Simulation summary

At the r2SCAN+rVV10 level, the band of the O-H stretch of OH bonded to Si (3 modes per cell) at the reacting site before the step O-H* + HfCl4 → O-HfCl3* + HCl on dimerized Si(100)-(2×1) slab with one Si–OH and one Si–H bond per dimer (all Si–OH on the same side of the row) (cell covering 1.2 square nanometres) shows a mean length of the stretching bonds of 0.963 Å and a Cartesian force constant between the bond's two atoms (along the bond) of 49.2 eV/Å².
According to transition-state theory on RPBE with r2SCAN+rVV10's prefactor, a single Cu adatom at a square-microfacet (A-type) step on the Ir(111) surface (remark: the same calculation in r2SCAN+rVV10 missed its lab check on barriers; only a scale, as the barrier is under 3 kT) has a rate per path of descending the step by a hop (250 °C) of 1.2e+11 s⁻¹ and a rate per path of descending the step by a hop (400 °C) of 2.3e+11 s⁻¹.
At the r2SCAN-D4/SMD//B3LYP-D4 level, acid hydrolysis of the Si–N bond in the SiCN cluster model Si(NH2)3-NHCH3 by aqueous H3O⁺ (extra explicit waters: 3, etchant: 1 M, mechanism: associative) (remark: this method missed its lab check) shows a Gibbs energy of the product complex relative to the separated reactants (25 °C) of -144.9 kJ/mol.
At the r2SCAN+rVV10//rev-vdW-DF2 level, the dissociation of adsorbed Al(CH3CH(CH2)CH3)Cl into adsorbed AlCl and CH3CH(CH2)CH3 on Al-terminated RuAl(100) (remark: the same calculation in rev-vdW-DF2 missed its lab check) shows an activation barrier from the adsorbed reactant of 1.01 eV.